compound; space group; system; measured; method; remark; result
C₂HoW; Pnma; -; -; DFT (r2SCAN); -; volume 12.8 Å³ per atom
GaS₆Y₃(221); Cmc2₁; -; -; DFT (r2SCAN); -; surface energy 0.60 J/m²
CoAsS; P213; -; density 6330 kg/m³ (cobaltite); r²SCAN+rVV10; -; "density 6.47 g/cm³; energy above competing phases 7 meV/atom; cohesive energy 4.22 eV/atom"
AsBePSi; Cc; -; -; DFT (r2SCAN); -; "lattice thermal conductivity along a at 300 K by the Boltzmann equation in r2SCAN 74.57 W/(m K); lattice thermal conductivity along b at 300 K by the Boltzmann equation in r2SCAN 74.67 W/(m K); lattice thermal conductivity along c at 300 K by the Boltzmann equation in r2SCAN 79.79 W/(m K); free path beyond which half of the heat is carried at 300 K by the Boltzmann equation in r2SCAN 557.7 nm; mean lattice thermal conductivity with one isotope of each element at 300 K by the Boltzmann equation in r2SCAN 76.57 W/(m K); share of the heat-carrying phonons' scattering that is by four-phonon collisions in r2SCAN at 300 K 5.32 %"
La3Pd6Al2; Im-3m; -; -; DFT (r2SCAN); -; bulk modulus 91 GPa
AsS₃Sc₄; I4/mmm; -; -; DFT (r2SCAN); -; "spread of the superconducting gap over the Fermi surface in r2SCAN, with any correction for spin-orbit coupling 77 %; London penetration depth without defects in r2SCAN, with any correction for spin-orbit coupling 45 nm; coherence length without defects in r2SCAN, with any correction for spin-orbit coupling 372 nm; product of λ and the phonons' mean square energy 256 meV²; logarithmic mean energy of the phonons that couple in r2SCAN, with any correction for spin-orbit coupling 19.9 meV"
Mg₂Si; Fm3̄m; -; static permittivity 20; HSEsol; -; static permittivity 20.1
In₂PPt₈(001); P4/mmm; -; -; DFT (r2SCAN); -; surface energy 1.42 J/m²
BaGe2O5; C2/c; -; -; DD-r²SCANH with spin-orbit coupling; -; excess of the least direct gap over the band gap by DD-r2SCANH 0.00 eV
CaNi2Al; Fm-3m; -; -; DFT (r2SCAN); -; bulk modulus 98 GPa
HfLaRh; I4/mmm; -; -; DFT (r2SCAN); -; volume 24.1 Å³ per atom
Ca₃GdTe₄; R3̄m; temperature: 300; -; Boltzmann equation in r²SCAN; "without scattering by electrons or spins; metallic, and in good metals electrons carry most of the heat; the lattice part leaves out scattering by electrons, so may be too high"; "mean lattice thermal conductivity in r2SCAN at 300 K 4.4 W/(m K); lattice thermal conductivity in its worst direction at 300 K by the Boltzmann equation in r2SCAN 3.88 W/(m K); ratio of the best direction's lattice thermal conductivity to the worst's at 300 K by the Boltzmann equation in r2SCAN 1.20"
CaP₂Pt₆; Pa3̄; -; -; DFT (r2SCAN); -; net moment 0.00 μB per atom
K₂Pt₃Se₆Sn; P3̄m1; temperature: 300; -; hybrid DFT (HSE06); -; lattice thermal conductivity along c at 300 K by the Boltzmann equation in HSE06 0.38 W/(m K)
CaIrMg₄; Pmma; -; -; DFT (r2SCAN); -; bulk modulus 45 GPa
Li₂S; Fm3̄m; -; formation enthalpy -106.7 kcal/mol (298 K); HSE06+D3; -; energy of formation -1.57 eV per atom